Simulation summary

[DFT (PBEsol)] AgGeTaO₅ (#15), neutral Ge vacancy defect (VGe), 32-atom cell, from the pure elements: E_form = 6.85 eV
[DFT (PBEsol)] Na₂HOBr (#11), neutral Na vacancy defect (VNa) (4-fold site), 30-atom cell, from the pure elements: E_form = 3.92 eV
[mBEEF] Cd₈SSeTe₆ (#8), neutral Te vacancy defect (VTe) (site 5 of 6), 32-atom cell, from the pure elements (remark: doubtful: it includes the strain energy of another functional's geometry): E_form = 2.70 eV
[DFT (PBEsol)] SnGeSe₂ (#156), neutral Se vacancy defect (VSe) (site 3 of 6), 36-atom cell, from the pure elements: E_form = 2.55 eV
[PET-OMAD-S (machine-learned potential)] AuBiAs (#198), neutral native Bi interstitial (Biᵢ), 24-atom cell, from the pure elements: E_form = 2.59 eV
[r2SCAN+D4+SOC] Sr₁₀Si₁₀O (#12), neutral Si vacancy defect (VSi) (6-fold site), 42-atom cell, from the pure elements (remark: doubtful: it includes the strain energy of another functional's geometry): E_form = 1.70 eV
[optB88-vdW] Ga2Al4N3As3 (P3m1), neutral Ga vacancy (4-fold site), 36-atom cell, from the pure elements (remark: doubtful: it includes the strain energy of another functional's geometry): E_form = -0.50 eV
[r2SCAN+SOC] TaNbIn (#107), neutral Ta vacancy defect (VTa), 27-atom cell, from the pure elements (remark: doubtful: it includes the strain energy of another functional's geometry): E_form = 1.93 eV